formula  system  functional  remark  result
hydrogen-terminated germanium (111) with one Ge-H bond per top-layer atom  etch step (*Ge)SiF3 → *GeF + SiF2(g) (SiF2 leaving), cell area 1.25 nm²  r²SCAN+rVV10  the saddle may be that of another motion  zero-point correction to the activation barrier -0.08 eV
hydroxylated rutile SnO$_2$(110) with 4.7 terminal and 4.7 bridging OH groups per nm²  reaction O-H* + InMe2(dmp) → O-InMe(dmp)* + CH4 (first ligand exchange; dmp = 3-dimethylaminopropyl), 1.29 nm² supercell  r²SCAN+rVV10  other bonds change too; sensitive to the slab's thickness  zero-point energy correction to the activation energy from the adsorbed state -0.09 eV; zero-point energy correction to the transition-state energy relative to the separated reactants -0.08 eV; change in zero-point energy from the separated reactants to the separated products 0.00 eV
a-SiO$_2$ with a surface fluorine concentration of 4.1 at./nm²  etch step (*O)2SiF2 + HF(g) + HF(g) → (*O)SiF3 + *OH + HF(g) (HF breaking the Si-O back bond, with a second HF as the proton's relay; once the site has reacted with 1 HF), at the Si atom initially bonded to two F (1.56, 1.57 Å) and two O (1.60, 1.60 Å), 1.60 Å bond cleaved, 1.45 nm² surface cell  r²SCAN+rVV10  one patch of a glass that a learned potential made; one site of one small amorphous model; the surface is metastable, as it has a lower form  ZPE correction to the activation energy from the adsorbed state -0.09 eV; ZPE correction to the transition-state energy relative to the separated reactants 0.08 eV; vibrational zero-point term in the energy of co-adsorption of both unreacted molecules 0.17 eV; ZPE(separated products) − ZPE(separated reactants) 0.10 eV
bare MgO(100)  etch step *MgBr + HBr(g) → *MgBr-Br + H (on 1 O) (HBr splitting its H-Br bond; once the site has reacted with 1 HBr), 1.41 nm² cell  r²SCAN+rVV10  the molecule first splits at other atoms  ZPE correction to the activation energy from the adsorbed state -0.01 eV; ZPE correction to the transition-state energy relative to the separated reactants 0.01 eV
zinc-blende ZnS(110), one H$_2$S per top Zn site, one third split into SH and H  reaction S-H* + WF6 → S-WF5* + HF (first ligand exchange), 1.22 nm² supercell  r²SCAN+rVV10  the reference surface relaxed to a lower form  zero-point energy correction to the activation energy from the adsorbed state -0.07 eV; zero-point energy correction to the transition-state energy relative to the separated reactants -0.02 eV; ZPE(adsorbed state before reaction) − ZPE(separated reactants) 0.05 eV; change in zero-point energy from the separated reactants to the separated products -0.02 eV
AlN(10$\bar{1}$0) with adsorbed OH (one per top Al) and H (one per top N)  reaction O-H* + Si2Cl6 → O-Si(SiCl3)Cl2* + HCl (first ligand exchange; SiCl3 = trichlorosilyl), 0.93 nm² supercell  r²SCAN+rVV10  -  zero-point energy correction to the activation energy from the adsorbed state 0.01 eV; zero-point energy correction to the transition-state energy relative to the separated reactants 0.03 eV; ZPE(adsorbed state before reaction) − ZPE(separated reactants) 0.02 eV; change in zero-point energy from the separated reactants to the separated products -0.10 eV
bare ZrN(100)  etch step *Zr + *NH2 + HF(g) → *Zr-F + NH3(g) (HF turning NH2 into NH3; once the site has reacted with 2 HF), 1.36 nm² cell  r²SCAN+rVV10  -  zero-point correction to the activation barrier from the adsorbed state -0.03 eV; zero-point energy correction to the transition-state energy, relative to the separated reactants 0.05 eV; ZPE correction to E$_{ads}$ before reaction 0.08 eV; ΔE$_{ZPE}$ for the reaction, from isolated reactants to isolated products 0.02 eV
Ge(111)-2×2 with adatoms, otherwise clean  reaction F* + H* → HF(g) (recombinative desorption) at an adatom and the nearest rest atom (Ge-F and Sn-H), 1.66 nm² supercell  r²SCAN+rVV10  -  zero-point correction to the activation barrier -0.08 eV; zero-point energy correction to the reaction energy to the separated products 0.01 eV